First-principles data

Mn2P2O7 in P21/c; DFT-LDA (remark: not the ground state); magnetic moment per atom: 0.9 μ_B/atom
2H-germanium, uniaxial strain ∥ [11-20]: -1%; DFT (PBEsol); ΔE vs. the undeformed cell: 0.915 meV/atom; uniaxial normal stress (compression negative): -1.314 GPa
Pt3IrGe2Si2 in Pm, +3% biaxial strain in the (010) plane; PET-MAD-S 1.6 (machine-learned potential); cell volume per atom: 16 Å³/atom
PdKCsBr$_{4}$ in Pmmm, #47; DFT-LDA; cell volume per atom: 34 Å³/atom